DFT results

r2SCAN gives La₂Ni₄InGe₃ in P4̄m2 an imaginary part of the interband dielectric function at 0.5 eV of 72, an imaginary part of the interband dielectric function at 0.75 eV of 32, an imaginary part of the interband dielectric function at 1 eV of 23, an imaginary part of the interband dielectric function at 1.25 eV of 17, an imaginary part of the interband dielectric function at 1.5 eV of 16 and an imaginary part of the interband dielectric function at 2 eV of 14.
r2SCAN predicts that Na₂Ti₂Sb₂O in I4/mmm has a nearest-neighbour Ti–O distance of 2.08 angstrom, a nearest-neighbour Ti–Sb distance of 2.89 angstrom and a nearest-neighbour Na–O distance of 2.99 angstrom.